Ga2SnTe in I-42d, tetragonal
functional: r2SCAN+rVV10
calculated direct band gap: 0.39 eV